Calculated properties

HCl on β-Si₃N₄(10-10) with surface coverages of 4.5 NH₂/nm² and 4.5 NH/nm², associative (non-dissociative) adsorption at 0.76 nm⁻²; r2SCAN+rVV10 (remark: at best metastable, as a reacted form is lower in r2SCAN+rVV10); deformation energy of the surface 0.01 eV; deformation energy of the adsorbate 0.00 eV; interaction energy of the deformed adsorbate and surface -0.22 eV; nonlocal dispersion term of the adsorption energy -0.13 eV; zero-point energy change on adsorption 0.03 eV; highest harmonic wavenumber of the adsorbate 2932 cm-1
CH₂CHOH/Mo(110); r2SCAN+rVV10//rev-vdW-DF2 (remark: the same calculation in rev-vdW-DF2 missed its lab check on binding energies); harmonic free energy of adsorption at 10 Pa (200 °C) -0.79 eV; harmonic free energy of adsorption at 10 Pa (300 °C) -0.51 eV; harmonic free energy of adsorption at 10 Pa (400 °C) -0.23 eV
clean TiN(100) surface, surface Ti atom (bonded to 5 N, and to S of the adsorbate; 0.1 Å below the adsorbate-free surface's top heavy atom) beside intact adsorbed BuSH, coverage 0.86 × 10¹⁴ cm⁻²; RPBE ΔSCF on r2SCAN+rVV10 geometries (remark: its lab check passed, but had no case like this); core-level Ti 2p3/2 binding-energy shift (relative to the substrate's own line) 0.05 eV
atomic Cl adsorbed on Al-terminated θ-CuAl2(001); RPBE//rev-vdW-DF2 (remark: the same calculation in rev-vdW-DF2 missed its lab check on binding energies); harmonic free energy of adsorption at 10 Pa (200 °C) -2.63 eV; harmonic free energy of adsorption at 10 Pa (300 °C) -2.43 eV; harmonic free energy of adsorption at 10 Pa (400 °C) -2.24 eV
bare W(110), Mo(CO)6 adsorbed on a full inhibitor layer of acetylacetone (enol) (bound by Hacac → C5H7O2* + ½ H2; 2.7 per nm²), less one molecule per cell,, 1.48 nm² cell, gas at 10 Pa; transition-state theory on optB88-vdW//r2SCAN+rVV10 (remark: not checked against measurements; the adsorbed molecule has taken so much charge that it has all but reacted; with estimated vibrations); log10 of the equilibrium fractional coverage by the intact molecule, ignoring reactions (250 °C) 0.0
SiHCl₂* → SiHCl* + Cl* on the Si-terminated (10-11) surface of hexagonal MoSi₂; rev-vdW-DF2; Cl-Si distance in the transition state (breaking bond) 2.29 Å; magnitude of the transition state's imaginary frequency (rigid slab) 22 cm-1; net Bader charge on the adsorbate in the transition state -0.39 e; zero-point correction to the forward barrier -0.01 eV
bare amorphous HfO2, ligand transfer O* + NbF5 → O-NbF4* + F*, which hands F to a top Hf atom (originally bonded to 5 O), 1.19 nm² cell; ωB97M-V//r2SCAN+rVV10 (remark: not checked against measurements; one patch of a glass that a learned potential made); reaction energy (from the separated reactants to the product) -3.57 eV
silver adatom on free-standing single-layer phosphorene; HSE06 (remark: such sites, shapes and spins missed their lab check); height of the Ag atom above the sheet's outer atomic plane (charge 0) 1.59 Å; Bader charge of the Ag atom (charge 0) 0.22 e; net spin moment (charge -1) 0.0 μB; distance from the Ag atom to its nearest neighbour, P (charge -1) 2.48 Å; height of the Ag atom above the sheet's outer atomic plane (charge -1) 1.63 Å; Bader charge of the Ag atom (charge -1) 0.18 e
CH₃C(C)O/Ir(111); RPBE//rev-vdW-DF2 (remark: the same calculation in rev-vdW-DF2 missed its lab check); formation energy (against CH4(g), H2O(g) and H2(g)) 3.84 eV
gas-phase ion-pair formation e⁻ + GaMe(SMe) → GaMe⁺ + SMe⁻ + e⁻; r2SCAN-D4//ωB97X-D3(BJ) (remark: not checked against measurements); thermochemical threshold energy at 0 K 8.01 eV
the gas-phase reaction Hf(CH3O)(MeCp)2(CH3) → Hf(HCHO)(MeCp)2 + CH4; PBE0-D3(BJ); magnitude of the transition state's imaginary frequency 1101 cm-1; C-H distance in the transition state (breaking bond) 1.621 Å; Hf-C distance in the transition state (breaking bond) 2.501 Å; C-H distance in the transition state (forming bond) 1.373 Å
β-Ga₂O₃ (space group C2/m), substitutional C impurity at the O site (CO), charge +1, spin 1/2, on the O site with 3 Ga at a mean 1.87 Å, about Cs symmetry, nucleus: O with 1 C at 1.45 Å and 2 Ga at 1.99 to 2.00 Å, 1.45 Å from the atom with the most spin; r2SCAN on HSE06 geometries (remark: this charge is never the stable one; in a test radical the isotropic part was over 25% off the all-electron value); isotropic ¹⁷O hyperfine coupling a -15.4 MHz; axial ¹⁷O hyperfine coupling b (A∥ = a + 2b) -10.9 MHz
gas-phase dissociative ionization e⁻ + c-C4HF7 → c-C4F7 + H⁺ + 2 e⁻, parent molecule: heptafluorocyclobutane; PBE0-D3(BJ)//ωB97X-D3(BJ); thermochemical threshold energy at 0 K 17.63 eV
Cu2O(100) with 5.6 bridging OH per nm² (a model of copper's native oxide), reaction Ru(tmm)(CO)3 → Ru(tmm)(CO)2* + CO (Ru(tmm)(CO)3 = tricarbonyl(trimethylenemethane)ruthenium) at a full inhibitor layer of (dimethylamino)trimethylsilane (bound by SiMe3(NMe2) + H* → SiC3H9* + C2H7N; 2.8 per nm²), 1.43 nm² cell, gas at 10 Pa; transition-state theory on HSE06-D3(BJ)//r2SCAN+rVV10 (remark: not checked against measurements; from a constrained structure, not a true saddle; with estimated vibrations); log10 of the rate constant of the reaction from the adsorbed state in s⁻¹ (250 °C) -24.2
amorphous In-Ga-Zn oxide (In:Ga:Zn = 2:1:3), O atom (bonded to 2 In and 1 Zn; 3.30 Å from the defect) at interstitial H (charge +1; as a hydroxyl; nearest metals In at 2.3 Å, Zn at 2.5 Å, In at 2.6 Å, Zn at 3.0 Å and In at 3.1 Å); HSE06 on r2SCAN geometries (remark: such values missed their lab check; a learned potential made the glass); quadrupole coupling C_Q of ¹⁷O 3.91 MHz
the gas-phase reaction Al(CH3CH(CH3)O)(CH3)2 + SiF(OH)(OSiH3)2 → Al(OSiF(OSiH3)2)(CH3CH(CH3)O)(CH3) + CH4, second reactant: a molecular model of a silanol beside a fluoride; surface modeled: silica; ωB97M-V//ωB97X-D3(BJ) (remark: not checked against measurements; the new group bends back onto the metal, which a surface may not allow); reaction enthalpy at 298 K -180.4 kJ/mol; Gibbs energy of reaction at 100 °C and 1 bar -136.9 kJ/mol; Gibbs energy of reaction at 200 °C and 1 bar -126.2 kJ/mol; Gibbs energy of reaction at 300 °C and 1 bar -115.5 kJ/mol; Gibbs energy of reaction at 400 °C and 1 bar -104.8 kJ/mol
H/Si(001)-(2×1) surface, reaction SnCl2(g) + H* → SnHCl2* (insertion in a surface bond) at a surface Ge atom next to Si, in-plane supercell area of 2.36 nm²; transition-state theory on HSE06-D3(BJ)//r2SCAN+rVV10 with a ωB97M-V cluster correction (remark: not checked against measurements); log10 of the rate of crossing the barrier in s⁻¹ (from the gas at 1 Torr, per free site, 400 °C) -5.3; log10 of the rate of crossing the barrier in s⁻¹ (from the gas at 1 Torr, per free site, 600 °C) -3.7; log10 of the rate of crossing the barrier in s⁻¹ (from the gas at 1 Torr, per free site, 800 °C) -2.6; log10 of the rate of crossing the barrier in s⁻¹ (from the gas at 1 Torr, per free site, 1000 °C) -1.9; log10 of the rate constant of crossing the barrier in s⁻¹ (from the adsorbed state, 400 °C) 1.1; log10 of the rate constant of crossing the barrier in s⁻¹ (from the adsorbed state, 600 °C) 3.8
a-Al₂O₃ slab with 7.2 surface OH per nm², reaction HfCp2Me2 → Hf(C5H5)2Me* + Me* (HfCp2Me2 = bis(cyclopentadienyl)dimethylhafnium), A = 1.11 nm² per cell; optB88-vdW//r2SCAN+rVV10 (remark: r2SCAN+rVV10 missed its lab check on barriers; one patch of a glass that a learned potential made; other bonds change too; the slab has a lower form); transition-state energy (relative to the separated reactants) 0.17 eV
gas-phase reaction Ru(C2H4)(CO)4 → Ru(CO)4 + C2H4; PBE0-D3(BJ); Ru-C distance to the leaving ligand in the reactant 2.217 Å; total Wiberg-Mayer bond order to the leaving ligand 0.85; Bader charge on the leaving ligand in the reactant -0.18 e; electronic dissociation energy to unrelaxed fragments 238 kJ/mol
the reaction SiH3OCH(CH3)2* → SiH2OCH(CH3)2* + H* on Si-terminated C54-TiSi2(111); optB88-vdW//rev-vdW-DF2 (remark: the same calculation in rev-vdW-DF2 missed its lab check); activation barrier from the adsorbed reactant 0.13 eV; energy of the transition state relative to the gas-phase reactant -0.59 eV
clean (-111) face of ZrO₂ in the monoclinic phase, reacted SiH2Cl2 (split into ClH2Si (on O and Zr) and Cl (on Zr)), coverage 0.75 × 10¹⁴ cm⁻²; r2SCAN on r2SCAN+rVV10 geometries (remark: other products may be lower); shift of the vacuum level by the adsorbate (relative to the adsorbate-free surface) 0.10 eV
near-interface As-Ga3 dangling bond for HfO₂ on GaAs(110), 1.2 Å into the GaAs from interface 2, the lower (110) face of GaAs against HfO2, total charge +1, reaction: among the atoms of As-H + H on an anion, a step that breaks As-H and O-H and forms As-H and As-H; HISS + transition-state theory with a kT/h prefactor (remark: one path at one site in one model; a more direct path may be much lower; not checked against measurements); log10 of the zero-point-corrected forward rate per second (at 125 °C) -7.8; log10 of the zero-point-corrected forward rate per second (at 400 °C) 0.9
ordered Ga₀.₁₂₅Al₀.₈₇₅N (space group Cm), substitutional Ti impurity at the Al site (TiAl), ordered compound, not a random alloy, Wyckoff site 4b, 4 × N at d_avg = 1.89 Å; DD-RSH-CAM (remark: this method missed its lab check); highest stable charge 1 e; lowest stable charge -1 e
Ni1 Si1 (space group Pnma), free-standing (010) nanofilm (thickness 1.17 nm), 7 atomic planes, ordered array of 3.5 H adatoms per nm² on the upper surface, at 300 K, current flow in the [100] direction; PBEsol on rescaled r2SCAN geometries (remark: not checked against measurements); ballistic conductance per width (Fermi level shifted by -0.2 eV) 6.90 G₀/nm; ballistic conductance per width (Fermi level shifted by -0.1 eV) 7.49 G₀/nm; ballistic conductance per width (Fermi level shifted by +0.1 eV) 8.14 G₀/nm; ballistic conductance per width (Fermi level shifted by +0.2 eV) 8.01 G₀/nm